DFT results

MnNi2Al [Fm-3m], (110) surface, 4.0 Å film | DFT (PBEsol) | electronic DOS in a window of about ±0.2 eV centered on the Fermi energy 0.689 states/eV per atom | spin polarization near the Fermi level -8.90 % | largest atomic spin magnetic moment 3.638 μB
α-titanium, (0001) facet, 6.8 Å film | optB88-vdW | electronic DOS in a window of about ±0.2 eV centered on the Fermi energy 1.908 states/eV per atom
MoHfP2 [Imm2], (010) facet, 5.1 Å film | DFT (PBEsol) | electronic DOS in a window of about ±0.2 eV centered on the Fermi energy 0.689 states/eV per atom
ZrHfC2 [R-3m], (10-10) facet, 5.7 Å film | DFT (PBE) | electronic DOS in a window of about ±0.2 eV centered on the Fermi energy 0.662 states/eV per atom
indium phosphide, thin film exposing the (10-10) face, about 10 Å thick, with Sb for the outermost P | DFT (PBEsol) (remark: doubtful) | electronic DOS in a window of about ±0.2 eV centered on the Fermi energy 0.414 states/eV per atom
Ti2ZrN3 [I4/mmm], (110) facet, 6.5 Å film | DFT (r2SCAN) | electronic DOS in a window of about ±0.2 eV centered on the Fermi energy 0.375 states/eV per atom
rock-salt yttrium monosulfide [Fm-3m], (001) facet, 13.8 Å film | PBE+SOC | electronic DOS in a window of about ±0.2 eV centered on the Fermi energy 0.413 states/eV per atom
3R-niobium diselenide, two-dimensional (2D) nanosheet, 1 layer | DFT (LDA) | electronic DOS in a window of about ±0.2 eV centered on the Fermi energy 0.908 states/eV per atom
NbW2 [Fmmm], (010) surface, 9.1 Å film | DFT (LDA) | electronic DOS in a window of about ±0.2 eV centered on the Fermi energy 0.847 states/eV per atom
TiVC2 [R-3m], (10-10) surface, 3.5 Å film | DFT (r2SCAN) | electronic DOS in a window of about ±0.2 eV centered on the Fermi energy 0.378 states/eV per atom
Al5GaAs6 [C2/m], (100) facet, 20.0 Å film | DFT (LDA) (remark: doubtful) | electronic DOS in a window of about ±0.2 eV centered on the Fermi energy 0.254 states/eV per atom
NiPdSi2 [Pmn2_1] | revPBE (remark: doubtful) | electronic DOS in a window of about ±0.2 eV centered on the Fermi energy 0.248 states/eV per atom